Computed values

Crystal, Case, Method, Remark, "N 1s binding energy (referenced to the vacuum level of the adsorbate-free surface, calibrated to one measured line) [eV]", ΔBE(N 1s) vs. the substrate peak [eV]
β-Si3N4 (0001) facet functionalized with NH2 at 6.0/nm² and NH at 6.0/nm², "surface N atom (bonded to 3 Si, and to Hf of the adsorbate; 1.2 Å below the adsorbate-free surface's top heavy atom) beside the adsorbed product of the step N-Hf(NH2)(NMe2)2* + NH3 → N-Hf(NH2)2(NMe2)* + HNMe2 (earlier: Hf(NMe2)4 binds at N-H and loses NMe2 as HNMe2, then NH3 replaces the grafted group's NMe2 with NH2, releasing HNMe2), surface coverage 0.67 nm⁻²", HSE06 ΔSCF on r2SCAN+rVV10 geometries, "its lab check passed, but had no case like this; the product may have lower forms", 400.72, 0.28